crystal; space group; case; theory; remark; result
La3AuGa2; P4/mmm; -; PET-OMat-S (machine-learned potential); -; lowest q = 0 optical phonon frequency ν_opt (minus sign if imaginary) 48.01 cm⁻¹
wurtz-stannite Cu2CdSiSe4; -; -; HSE; -; maximum distance from Se to its first-shell neighbors 2.686 Å
dolomite CaMgC2O6; R-3; +1.5% uniaxial strain along [0001]; DD-RSH-CAM; -; calculated band gap 10.14 eV
GaAlNP; Cc, monoclinic; -; r²SCAN; doubtful; directional harmonic mean hole mass ⟨1/mh*⟩⁻¹ 0.445 m_0
NbVMoO8; Cm; -; MACE-MPA-0 (machine-learned potential); doubtful: the cell and its end members may not have kept one structure; energy of mixing ΔE_mix (reference states: V2MoO8 and Nb2MoO8, both in space group Cm) 10.72 meV per atom
Ag3Pd5Ni2; Pm, monoclinic; -; GGA-PBEsol; -; magnetic moment 0.18 Bohr magnetons per atom
La3Zn2Ga; P4/mmm, tetragonal; +1.5% equibiaxial strain in (100); rMS-RPBEl; -; DOS within ~0.2 eV of EF 1.067 states/eV per atom
TiCoGe; P6_3/mmc, hexagonal; -; PET-OMat-S (machine-learned potential); -; lowest q = 0 optical phonon frequency ν_opt (minus sign if imaginary) -80.26 cm⁻¹